Computed values

monoclinic HfO2 (space group P21/c), Br on O's site, charge +3, on the O site with 3 Hf at 2.04 to 2.14 Å by r²SCAN (remark: such values missed their lab check, which had only other elements; the frozen core may make Hf's shifts 10 to 20% too large) => initial-state Hf 4f binding-energy shift from the perfect crystal (one atom 2.4 Å from the defect's centre) 0.89 eV, initial-state Hf 4f binding-energy shift from the perfect crystal (one atom 2.5 Å from the defect's centre) 0.87 eV, initial-state Hf 4f binding-energy shift from the perfect crystal (one atom 2.8 Å from the defect's centre) 0.81 eV, initial-state Hf 4f binding-energy shift from the perfect crystal (one atom 3.3 Å from the defect's centre) 0.82 eV
HfSiO4 (space group I4_1/amd, #141), N_O–H_i, charge 0 by r²SCAN (remark: such values missed their lab check, which had only other elements; the frozen core may make Hf's shifts 10 to 20% too large) => initial-state Hf 4f binding-energy shift from the perfect crystal (one atom 2.2 Å from the defect's centre) -0.17 eV, initial-state Hf 4f binding-energy shift from the perfect crystal (one atom 2.4 Å from the defect's centre) -0.16 eV, initial-state Hf 4f binding-energy shift from the perfect crystal (one atom 4.7 Å from the defect's centre) -0.08 eV
ordered Hf0.5Zr0.5O2 (space group Pc, #7), V_Hf, polar orthorhombic phase, Hf and Zr in alternate (001) planes, charge -4 by r²SCAN (remark: such values missed their lab check, which had only other elements; the frozen core may make Hf's shifts 10 to 20% too large) => initial-state Hf 4f binding-energy shift from the perfect crystal (mean over 2 atoms 3.5 Å from the defect's centre) -0.76 eV